Simulation summary

According to r2SCAN+rVV10, a single Cu adatom on the Mo(110) surface whose outermost layer is one-quarter Ga (remark: the added element's arrangement is assumed) has a distance to the nearest Mo atom (at its lowest site) of 2.52 Å, a height above the clean surface's outermost atom (at its lowest site) of 1.62 Å, a Bader charge (at its lowest site) of -0.26 e and a magnitude of its Hirshfeld spin moment (at its lowest site) of 0.00 μB.